{"formula": "Mo₂Ru₄CuAl", "sg": "R3̄m", "case": "point defect Va_Ru× (8-fold site), 32-atom cell, from the pure elements", "xc": "hybrid DFT (HSE06)", "remark": "doubtful: it includes the strain energy of another functional's geometry", "defect formation energy [eV]": 2.68}
{"formula": "TiW2NbSe8", "sg": "P-6m2", "case": "neutral Nb-on-W antisite, 36-atom cell, from the pure elements", "xc": "MS-B86bl", "remark": "doubtful: it includes the strain energy of another functional's geometry", "defect formation energy [eV]": -1.05}
{"formula": "MgTiGa₂", "sg": "P4/mmm", "case": "point defect Ti_Ga×, 32-atom cell, from the pure elements", "xc": "SevenNet-0 (machine-learned potential)", "remark": "doubtful: it relaxed to a cell whose proportions differ from the given one's by over 8%", "defect formation energy [eV]": 0.81}
{"formula": "Au₂Cu₂Sn₃Bi", "sg": "P3m1", "case": "point defect Sn_Au× (next to 3 Bi, 2 Cu and 3 Sn), 32-atom cell, from the pure elements", "xc": "r2SCAN+rVV10", "defect formation energy [eV]": 0.91}
{"formula": "Ba₂BiNbO₆", "sg": "I4/m", "case": "point defect Nb_Bi×, 40-atom cell, from the pure elements", "xc": "DFT (r2SCAN)", "defect formation energy [eV]": -2.85}
{"formula": "HfNi₃Ge₂", "sg": "P6₃/mmc", "case": "point defect Va_Hf×, 36-atom cell, from the pure elements", "xc": "PET-OMat-S (machine-learned potential)", "defect formation energy [eV]": 2.78}
{"formula": "ZrCuGa", "sg": "Imm2", "case": "point defect Cu_Zr× (site 2 of 2), 24-atom cell, from the pure elements", "xc": "r2SCAN+SOC", "remark": "doubtful: it includes the strain energy of another functional's geometry", "defect formation energy [eV]": 2.33}
{"formula": "AgNi5Se8", "sg": "I-4m2", "case": "neutral Se-on-Ni antisite (4-fold site), 28-atom cell, from the pure elements", "xc": "DFT (r2SCAN)", "defect formation energy [eV]": 1.54}
{"formula": "BiTaO₄", "sg": "Pnc2", "case": "point defect Va_Ta×, 24-atom cell, from the pure elements", "xc": "DFT (LDA)", "remark": "doubtful: it includes the strain energy of another functional's geometry", "defect formation energy [eV]": 14.59}
{"formula": "KPO₂H₂", "sg": "C2/c", "case": "point defect Va_H×, 24-atom cell, from the pure elements", "xc": "MACE-MPA-0 (machine-learned potential)", "remark": "doubtful: it relaxed to a cell whose proportions differ from the given one's by over 8%", "defect formation energy [eV]": 1.25}
{"formula": "sodalite-type Cd₄Al₆O₁₂Te", "case": "point defect Va_Cd×, 46-atom cell, from the pure elements", "xc": "MACE-MPA-0 (machine-learned potential)", "defect formation energy [eV]": 2.83}
{"formula": "TaNb₂MoCo₈", "sg": "Cm", "case": "point defect Va_Co× (site 3 of 4), 36-atom cell, from the pure elements", "xc": "DFT (r2SCAN)", "defect formation energy [eV]": 2.06}
{"formula": "Ag₄BiSb", "sg": "F4̄3m", "case": "point defect Nᵢ×, 24-atom cell, from the pure elements", "xc": "DFT (LDA)", "remark": "doubtful: it includes the strain energy of another functional's geometry", "defect formation energy [eV]": 1.75}
{"formula": "La3Y12Sc", "sg": "P4/mmm", "case": "neutral La vacancy (site 2 of 2), 32-atom cell, from the pure elements", "xc": "DFT (PBEsol)", "defect formation energy [eV]": 1.86}
{"formula": "MnAu₇", "sg": "I4/mmm", "case": "point defect Va_Au× (site 2 of 3), 32-atom cell, Au-rich", "xc": "hybrid DFT (HSE06)", "remark": "doubtful: it includes the strain energy of another functional's geometry", "defect formation energy [eV]": 0.48}
{"formula": "Hf2ZrIrAu2Al3", "sg": "Amm2", "case": "neutral Zr vacancy, 36-atom cell, from the pure elements", "xc": "vdW-DF-C09", "remark": "doubtful: it includes the strain energy of another functional's geometry", "defect formation energy [eV]": 3.97}